Calculated properties

compound  symmetry  system  functional  remark  result
bare MgO(100)  -  surface O atom (bonded to 4 Mg, and to Al of the adsorbate; 0.3 Å above the adsorbate-free surface's top heavy atom) beside intact adsorbed AlMe2Cl, coverage 0.71 per nm²  PBEsol ΔSCF on r2SCAN+rVV10 geometries  its lab check passed, but had no case like this  O 1s core-electron binding energy (CEBE) from the adsorbate-free substrate's vacuum level on a scale anchored to one measured line 535.00 eV; EB(O 1s) − EB(substrate O 1s) 0.96 eV
reaction TaCl5(g) + 2 SiCl4(g) + 13/2 H2(g) → TaSi2(s) + 13 HCl(g)  -  -  CCSD(T) with measured sublimation enthalpies and rev-vdW-DF2's formation energy of the solid  -  reaction enthalpy at 298 K 7.75 eV
an isolated pair of neutral Na and P atoms  -  lowest electronic state found, relative to the separate atoms  scalar-relativistic PBE0  not checked against measurements  E_int at R = 2.4 Å -1.187 eV
amorphous oxide of Ga and Zn in the atomic ratio 2:1  -  Zn atom (bonded to 5 O; 3.73 Å from the defect) at an O vacancy holding one H (charge -1; as H on metal; the missing O was bonded to 2 Ga and 1 Zn; nearest metals Ga at 1.3 Å, Ga at 2.0 Å, Zn at 2.1 Å, Ga at 3.1 Å and Ga at 3.3 Å)  r²SCAN  not checked against measurements; a learned potential made the glass; metals trap two of the electrons, and in HSE06 such forms are almost never as stable as charge +1; without the cell's charged background, about 0.2 eV higher per unit of positive charge; with the core hole its sign may differ  initial-state contribution to the Zn 1s binding energy shift from the average over Zn atoms in the defect-free film 0.38 eV; ΔEB(Zn 1s, initial state) with respect to the same site in the defect-free cell 0.11 eV
surface reaction CH₃C(C)C(C)CHCHCC_ads → CH₂C(C)C(C)CHCHCC_ads + H_ads on single-crystal Ru(0001)  -  -  r2SCAN+rVV10//rev-vdW-DF2  not checked against measurements  energy change of the surface reaction, each species adsorbed on its own -0.25 eV
gaseous V(O)Me2  -  name: dimethyloxovanadium  ωB97M-V//ωB97X-D3(BJ)  -  E(cation, optimized) − E(cation, neutral geometry) -0.44 eV; anion relaxation energy (E_relaxed − E_neutral geometry) -0.69 eV
baddeleyite-type HfO2  -  Tc on Hf's site, net spin 1 μB at charge +2 and 2 μB at charge +1  r²SCAN  the host also self-traps holes; such barriers missed their lab check, and real ones can be far lower  classical hole trapping barrier from configuration-coordinate potential energy curves, defect charge +1 before capture 0.02 eV; nonradiative hole capture barrier in the Marcus approximation, charge state +1 before capture 0.02 eV
Ag/Cu(100) (single adatom, 1.5% biaxial tensile strain)  -  -  r2SCAN+rVV10  this method missed its lab check on metal adatoms  adsorption energy relative to the free atom (negative = bound) -2.867 eV
interstitial H in amorphous In-Ga-Zn oxide (In:Ga:Zn = 2:3:1)  -  174-atom sample no. 5, Fermi level at the conduction band minimum, against ½H2  HISS  a learned potential made the glass; the activation energy is too high, to judge by measurements; the highest saddle's energy is only estimated  formation plus migration energy for long-range diffusion, from the lowest-energy site, charge state +1 0.84 eV
diamond cubic Si  Fd-3m  Pd on Si's site, charge +1, spin 1/2, about C3v symmetry, nucleus: Si with 3 Si at 2.34 Å and 1 Pd at 2.40 Å, with the most spin  PBEsol on HSE06 geometries  -  local spin population from Voronoi analysis 0.218 electrons
hydroxylated monoclinic ZrO₂(1̄11) with 4.5×10¹⁴ cm⁻² bridging OH groups  -  reaction O-H* + SiH(NMe2)3 → O-SiH(NMe2)2* + HNMe2 (first ligand exchange), 1.33 nm² cell  HSE06-D3(BJ)//r2SCAN+rVV10  not checked against measurements; a more strongly bound state lies off this path  reactant adsorption energy (negative if bound) -1.31 eV
isolated system of one neutral rubidium atom and one neutral rhenium atom  -  lowest electronic state found, relative to the separate atoms  scalar-relativistic Hartree-Fock  not checked against measurements  E_int at R = 0.8 Å 589.8 eV; E_int at R = 0.9 Å 369.2 eV; E_int at R = 1 Å 236.3 eV
alpha-quartz silicon(IV) oxide  -  Cu interstitial (Cuᵢ)  HSE06  -  nearest-neighbour Cu–O distance, charge state +2 1.89 Å; nearest-neighbour Cu–O distance, charge state +1 1.91 Å; nearest-neighbour Cu–O distance, charge state -1 2.11 Å
aqueous cleavage of the Hf-O bond of Hf(OH)3-OAl(OH)2(H2O) (a cluster model of doped or mixed HfO2) by H3PO4  -  3 further explicit waters, etchant at 1 mol/L, a path on which the metal first binds the new group  r2SCAN-D4/SMD//B3LYP-D4  this method missed its lab check; no saddle was found, so a constrained structure stands in for it; in ωB97M-V/SMD it lies below a neighboring minimum, so is no barrier from that side; includes the metal's uptake of water; the metal may hold too few waters; forms with a further bridge, which can be much lower, were left out  free energy of the Hf–O bond-forming transition state TS1 relative to the isolated reactants at 25 °C -48.5 kJ mol⁻¹
F_i in amorphous InGaZnO₄ with a low mass density of 5.24 g/cm³  -  at a site where it rests at charge -1 as a fluoride ion, with F bonded to In at 2.27 Å, In at 2.29 Å, In at 2.32 Å, Fermi level at the conduction band minimum, against ½F2  HSE06 (relaxed in HSE06)  a learned potential made the glass; not checked against measurements; one site in one model  energy required to form the defect in charge state -1 -3.25 eV
decomposition of surface-bound MoO₂Br₂ to surface-bound MoO₂Br and Br on Mo(110) with 10.7 coadsorbed Si atoms per nm²  -  1.12 nm² cell  harmonic transition-state theory on RPBE//rev-vdW-DF2  an adsorbed state may be short-lived; no saddle, as the path falls straight to the products; may be too fast, as any rise to the separated fragments isn't counted  log₁₀ of the forward rate constant kf (s⁻¹) at 200 °C 13.0; log₁₀ of the forward rate constant kf (s⁻¹) at 300 °C 13.1; log₁₀ of the forward rate constant kf (s⁻¹) at 400 °C 13.1